Computed values

Compound	Symmetry	System	Functional	Remark	Result
AsB2Ge2PSi2	P-4	-	PET-OMat-S (machine-learned potential)	-	E_form -0.03 eV/atom
GeIrTi	Pnma	-	DFT (LDA)	-	DOS within ~0.4 eV of EF 0.692 states/eV per atom
WPt5	R32	-	DFT-r2SCAN	-	C33 449.0 GPa; C44 67.83 GPa; Poisson's ratio (Hill) 0.365; polycrystalline longitudinal sound velocity 4.435 km s⁻¹; transverse wave speed cT in a polycrystalline solid 2.043 km s⁻¹; Debye temperature derived from elastic moduli 276.3 K
Au7Ba2Bi	P-4m2	Pb on the Bi site (Pb_Bi), 1 in 4	r²SCAN-L	-	DOS within ~0.4 eV of EF 0.342 states/eV per atom
Cd2STe (010) surface	Pmc21	7.5 Å film	DFT (LDA)	-	E_vac − E_CBM 4.48 eV
GaPtSr	P-6m2	Si on the Ga site (Si_Ga), 1 in 8	DFT-r2SCAN	doubtful	ΔE_sub -0.23 eV
C2SSbZr4 (11-20) surface	P-6m2	6.8 Å film	DFT-r2SCAN	-	DOS within ~0.2 eV of EF 0.516 states/eV per atom
VMn3Te8	-	Cr substituting for Mn in a sheet, 1 in 9	DFT-PBEsol	doubtful	net μ_spin per cell 25.87 μ_B
MgTiZr2	P4/mmm	-	DFT-HSE06	doubtful: it includes the strain energy of another functional's geometry	E_form 0.01 eV/atom
Al6C3N2	R-3m	P substituting for C (4-fold site), 1 in 12	DFT-HSE06	doubtful	calculated largest gap near EF 0.592 eV; net μ_spin per cell 0.500 μ_B; largest single-site spin moment (m_max) 0.016 μ_B
CuS4TiZr	Imma	neutral Ti vacancy (V_Ti), 28-atom cell, from the pure elements	r²SCAN-L	doubtful: it includes the strain energy of another functional's geometry	defect formation energy 3.65 eV
CaPPd2Si	I4mm	-	DFT-r2SCAN	-	DOS within ~0.4 eV of EF 0.407 states/eV per atom
CuHfPd (100) surface	I4mm	8.4 Å film	HSEsol	-	DOS within ~0.2 eV of EF 0.537 states/eV per atom
Pt4Au3	R-3m	-	DFT (LDA)	-	DOS within ~0.4 eV of EF 0.995 states/eV per atom
BiPSc2	R3m	-	DFT-PBEsol	-	DOS within ~0.4 eV of EF 0.653 states/eV per atom
Al3Pt (100) surface	Pnma	13.7 Å film	AM05	-	DOS within ~0.2 eV of EF 0.352 states/eV per atom
BiGaSr	Pnma	neutral Bi vacancy (V_Bi), 24-atom cell	MS1	-	DOS within ~0.4 eV of EF 0.282 states/eV per atom
Ge3HfN8Si2	R3m	neutral Ge vacancy (V_Ge), 28-atom cell, from the pure elements	PET-OMat-S (machine-learned potential)	-	defect formation energy 3.50 eV
Ga8N3P3Sb2	Pm	-	DFT-r2SCAN	-	DOS within ~0.4 eV of EF 0.071 states/eV per atom
BMg3N3	P4/mmm	Sr on the Mg site (Sr_Mg) (4-fold site), 1 in 12	DFT-PBEsol	-	ΔE_sub 1.79 eV
Sr2CuO2Br	R-3m	(11-20) surface, 6.0 Å film	HSEsol	-	calculated minimum direct band gap 2.792 eV
AlCuPt	P-3m1	neutral Al vacancy (V_Al), 36-atom cell	DFT-PBEsol	-	DOS within ~0.4 eV of EF 0.355 states/eV per atom
Pt3In4	R-3m	-	DFT-HSE06	-	DOS within ~0.4 eV of EF 0.357 states/eV per atom
trirutile Cr2O6W	-	neutral Cr vacancy (V_Cr), 36-atom cell, from the pure elements	r²SCAN-L	not the ground state; doubtful: it includes the strain energy of another functional's geometry	defect formation energy 5.63 eV